GeSiN2O [P21] (+2.4% biaxial strain in the (001) plane, other dimensions held) was studied in GGA-PBEsol, where its mean distance to the nearest neighbour equals 1.710 Å, its shortest distance from Ge to its first shell of neighbours equals 1.778 Å and its longest distance from Ge to its first shell of neighbours equals 1.856 Å.

Within GGA-PBE, ZrVMn [Imma] (lattice fixed to that of ZrNbMn) (remark: doubtful) is found to have a mean distance to the nearest neighbour of 2.719 Å and a mean distance from the V site to its 12 nearest neighbours of 2.870 Å.

ordered Hf0.25Ti0.75Si [Pmmm] (+2% [010] uniaxial strain, lateral dimensions fixed) was studied in GGA-PBEsol, where its mean distance to the nearest neighbour equals 2.629 Å, its shortest distance from Si to its first shell of neighbours equals 2.599 Å and its longest distance from Si to its first shell of neighbours equals 2.926 Å.

ordered GaSb0.75As0.25 [Cm] (+2% biaxial strain parallel to (001), zero out-of-plane strain) was studied in GGA-PBE, where its mean distance to the nearest neighbour equals 2.629 Å, its shortest distance from Sb to its first shell of neighbours equals 2.662 Å and its longest distance from Sb to its first shell of neighbours equals 2.747 Å.

Within GGA-PBE, MnFeNi6 [P4/mmm] (+3.6% [001] uniaxial strain, lateral dimensions fixed) is found to have a mean distance to the nearest neighbour of 2.501 Å, a shortest distance from Fe to its first shell of neighbours of 2.513 Å and a longest distance from Fe to its first shell of neighbours of 2.549 Å.

PbZn5S3Se3 [Cm] (on the lattice of PbCd5S3Se3) was studied in r²SCAN, where its mean distance to the nearest neighbour equals 2.469 Å and its mean distance from the Zn site to its 4 nearest neighbours equals 2.554 Å.

Within GGA-PBEsol, sodium nitrite [Imm2] (+1.6% [010] uniaxial strain, lateral dimensions fixed) is found to have a mean distance to the nearest neighbour of 1.573 Å, a shortest distance from N to its first shell of neighbours of 1.263 Å and a longest distance from N to its first shell of neighbours of 1.263 Å.

ScAsSe2Te [R3m] (lattice fixed to that of ScSbSe2Te) was studied in PBE+D3(BJ), where its mean distance to the nearest neighbour equals 2.760 Å and its mean distance from the As site to its 6 nearest neighbours equals 2.805 Å.

In2BSb3 [P-3m1] (+2% biaxial strain parallel to (11-20), zero out-of-plane strain) was studied in r²SCAN, where its mean distance to the nearest neighbour equals 2.910 Å, its shortest distance from In to its first shell of neighbours equals 3.372 Å and its longest distance from In to its first shell of neighbours equals 3.656 Å.

Within GGA-PBE, a 2D form of InGaSe3 (uniaxial strain εyy = +1%, y in-plane and ⊥ shortest lattice vector) is found to have a mean distance to the nearest neighbour of 2.525 Å, a height between the outermost atoms of 6.522 Å, a shortest distance from Ga to its first shell of neighbours of 2.361 Å, a longest distance from Ga to its first shell of neighbours of 2.559 Å and a transverse strain in the plane of -0.325 %.

Within GGA-PBEsol, TiCo2Al [P4/mmm] (-4.5% [001] uniaxial strain, lateral dimensions fixed) is found to have a mean distance to the nearest neighbour of 2.456 Å, a shortest distance from Ti to its first shell of neighbours of 2.456 Å and a longest distance from Ti to its first shell of neighbours of 2.456 Å.

Within GGA-PBEsol, NbTi3Al4 [Pmmm] (lattice fixed to that of NbTi3Si4) is found to have a mean distance to the nearest neighbour of 2.590 Å and a mean distance from the Al site to its 12 nearest neighbours of 2.751 Å.

ordered GaTe0.5Se0.5 [P3m1] (+1.6% biaxial strain parallel to (0001), zero out-of-plane strain) was studied in r2SCAN+D3(BJ), where its mean distance to the nearest neighbour equals 2.508 Å, its shortest distance from Ga to its first shell of neighbours equals 2.422 Å and its longest distance from Ga to its first shell of neighbours equals 2.642 Å.

Y3Ti2AlO9 [P-3m1] (lattice fixed to that of La3Ti2AlO9) was studied in GGA-PBE, where its mean distance to the nearest neighbour equals 2.046 Å and its mean distance from the Y site to its 12 nearest neighbours equals 2.770 Å.

CaZn2Ga2 [P4/nmm] (lattice fixed to that of BaZn2Ga2) was studied in GGA-PBE, where its mean distance to the nearest neighbour equals 2.805 Å and its mean distance from the Ca site to its 16 nearest neighbours equals 3.516 Å.

Pb3SnO [Pm-3m] (lattice fixed to that of Ca3SnO) was studied in GGA-PBEsol, where its mean distance to the nearest neighbour equals 2.587 Å and its mean distance from the Pb site to its 2 nearest neighbours equals 2.389 Å.

Fe3Pd2 [P4/mmm] (lattice fixed to that of Fe3Ni2) was studied in GGA-PBE, where its mean distance to the nearest neighbour equals 2.464 Å and its mean distance from the Pd site to its 12 nearest neighbours equals 2.556 Å.

Within GGA-PBEsol, Mo2Co2Ni [I4/mmm] (+2.25% biaxial strain parallel to (110), zero out-of-plane strain) is found to have a mean distance to the nearest neighbour of 2.524 Å, a shortest distance from Mo to its first shell of neighbours of 2.612 Å and a longest distance from Mo to its first shell of neighbours of 2.641 Å.

Within GGA-PBEsol, LaAg2 [P6/mmm] (lattice fixed to that of LaCu2) is found to have a mean distance to the nearest neighbour of 2.685 Å and a mean distance from the Ag site to its 3 nearest neighbours of 2.475 Å.

ScNbGa2Sb2 [Amm2] (+2.4% biaxial strain parallel to (001), zero out-of-plane strain) was studied in GGA-PBEsol, where its mean distance to the nearest neighbour equals 2.853 Å, its shortest distance from Nb to its first shell of neighbours equals 2.912 Å and its longest distance from Nb to its first shell of neighbours equals 2.965 Å.

ordered W0.5Mo0.5S2 [P-6m2] ([1-100]–[0001] shear strain: +3.6%) was studied in PBE+D3(BJ), where its mean distance to the nearest neighbour equals 2.401 Å, its shortest distance from W to its first shell of neighbours equals 2.405 Å and its longest distance from W to its first shell of neighbours equals 2.409 Å.

Within GGA-PBE, Pd3Cu3Sn2 [R-3m] (lattice fixed to that of Ni3Cu3Sn2) is found to have a mean distance to the nearest neighbour of 2.548 Å and a mean distance from the Pd site to its 14 nearest neighbours of 2.815 Å.

A 2D form of BiInSb4Te9 (in-plane εxx = εyy = +0.8%) was studied in GGA-PBEsol, where its mean distance to the nearest neighbour equals 2.993 Å, its height between the outermost atoms equals 7.335 Å, its shortest distance from Sb to its first shell of neighbours equals 2.932 Å and its longest distance from Sb to its first shell of neighbours equals 3.176 Å.

Within GGA-PBEsol, a 2D form of GeSc2SeTe3 is found to have a mean distance to the nearest neighbour of 2.776 Å, a height between the outermost atoms of 10.38 Å, a lattice constant a of 3.933 Å and a mean distance from the Sc site to its 6 nearest neighbours of 2.809 Å.